Calculated properties

Crystal & Space group & System & Theory & Average DOS within approximately ±0.4 eV of the Fermi level [states/eV per atom] \\
\hline
Sc4FeRh3 & I4/mmm & neutral Rh vacancy (site 1 of 2), 32-atom cell & r2SCAN+SOC & 0.489 \\